First-principles data

transition-state theory on RPBE with PBEsol's prefactor run on one adsorbed Rh atom at a B-type step (triangular microfacet) of Rh(111) with an alternating Rh–Ti step edge (remark: the same calculation in r2SCAN+rVV10 missed its lab check on barriers; the adatom is metastable, as it's lower once it enters or rearranges the surface; the added element's arrangement is assumed) finished: edge-diffusion jump rate per path along the base of the step at 25 °C = 590 s⁻¹, edge-diffusion jump rate per path along the base of the step at 100 °C = 46000 s⁻¹, edge-diffusion jump rate per path along the base of the step at 250 °C = 6.4e+06 s⁻¹, edge-diffusion jump rate per path along the base of the step at 400 °C = 1e+08 s⁻¹
transition-state theory on RPBE with r²SCAN+rVV10's prefactor run on one adsorbed Ir atom at a B-type step (triangular microfacet) of Ir(111) with an alternating Ir–Mg step edge (remark: the same calculation in r2SCAN+rVV10 missed its lab check on barriers; the adatom is metastable, as it's lower once it enters or rearranges the surface; the added element's arrangement is assumed) finished: edge-diffusion jump rate per path along the base of the step at 25 °C = 0.72 s⁻¹, edge-diffusion jump rate per path along the base of the step at 100 °C = 230 s⁻¹, edge-diffusion jump rate per path along the base of the step at 250 °C = 160000 s⁻¹, edge-diffusion jump rate per path along the base of the step at 400 °C = 6.2e+06 s⁻¹
transition-state theory on RPBE with PBEsol's prefactor run on Ru adatom on Ru(0001) at a B step with a triangular microfacet and Cu at every third edge site (remark: the same calculation in r2SCAN+rVV10 missed its lab check on barriers; functionals disagree on its spin; the added element's arrangement is assumed) finished: edge-diffusion jump rate per path along the base of the step at 25 °C = 0.0054 s⁻¹, edge-diffusion jump rate per path along the base of the step at 100 °C = 4.3 s⁻¹, edge-diffusion jump rate per path along the base of the step at 250 °C = 8600 s⁻¹, edge-diffusion jump rate per path along the base of the step at 400 °C = 580000 s⁻¹
transition-state theory on RPBE with r²SCAN+rVV10's prefactor run on a single Mo adatom at a close-packed step, with Ta in every second site of its edge, of Mo(110) (remark: the same calculation in r2SCAN+rVV10 missed its lab check on barriers; the added element's arrangement is assumed) finished: edge-diffusion jump rate per path along the base of the step at 25 °C = 24 s⁻¹, edge-diffusion jump rate per path along the base of the step at 100 °C = 4000 s⁻¹, edge-diffusion jump rate per path along the base of the step at 250 °C = 1.3e+06 s⁻¹, edge-diffusion jump rate per path along the base of the step at 400 °C = 3.4e+07 s⁻¹
transition-state theory on PBEsol with r²SCAN+rVV10's prefactor run on a single Cu adatom at an A step (with a square microfacet) of Cu(111) (remark: the same calculation in r2SCAN+rVV10 missed its lab check on barriers) finished: edge-diffusion jump rate per path along the base of the step at 25 °C = 4e+06 s⁻¹, edge-diffusion jump rate per path along the base of the step at 100 °C = 6.4e+07 s⁻¹, edge-diffusion jump rate per path along the base of the step at 250 °C = 1.5e+09 s⁻¹, edge-diffusion jump rate per path along the base of the step at 400 °C = 8.8e+09 s⁻¹
transition-state theory on RPBE with PBEsol's prefactor run on one adsorbed Pt atom at an A-type step (square, {100}-like step face) on Pt(111) (remark: the same calculation in r2SCAN+rVV10 missed its lab check on barriers) finished: edge-diffusion jump rate per path along the base of the step at 25 °C = 0.18 s⁻¹, edge-diffusion jump rate per path along the base of the step at 100 °C = 85 s⁻¹, edge-diffusion jump rate per path along the base of the step at 250 °C = 94000 s⁻¹, edge-diffusion jump rate per path along the base of the step at 400 °C = 4.5e+06 s⁻¹
transition-state theory on r²SCAN+rVV10 with RPBE's prefactor run on single Cu adatom at an A step (with a square microfacet) of Ni(111) (remark: this method missed its lab check on barriers) finished: edge-diffusion jump rate per path along the base of the step at 25 °C = 2e+06 s⁻¹, edge-diffusion jump rate per path along the base of the step at 100 °C = 3.6e+07 s⁻¹, edge-diffusion jump rate per path along the base of the step at 250 °C = 9.8e+08 s⁻¹, edge-diffusion jump rate per path along the base of the step at 400 °C = 6.1e+09 s⁻¹
transition-state theory on r²SCAN+rVV10 run on a single Cu adatom at a close-packed step of W(110) (remark: this method missed its lab check on barriers; the slab's magnetism may be an artefact) finished: edge-diffusion jump rate per path along the base of the step at 25 °C = 400000 s⁻¹, edge-diffusion jump rate per path along the base of the step at 100 °C = 9.5e+06 s⁻¹, edge-diffusion jump rate per path along the base of the step at 250 °C = 3.5e+08 s⁻¹, edge-diffusion jump rate per path along the base of the step at 400 °C = 2.6e+09 s⁻¹
transition-state theory on PBEsol with r²SCAN+rVV10's prefactor run on single Co adatom at an A step (with a square microfacet) of Al(111) (remark: the same calculation in r2SCAN+rVV10 missed its lab check on barriers; the adatom is metastable, as it's lower once it enters or rearranges the surface) finished: edge-diffusion jump rate per path along the base of the step at 25 °C = 0.00070 s⁻¹, edge-diffusion jump rate per path along the base of the step at 100 °C = 1.2 s⁻¹, edge-diffusion jump rate per path along the base of the step at 250 °C = 5800 s⁻¹, edge-diffusion jump rate per path along the base of the step at 400 °C = 640000 s⁻¹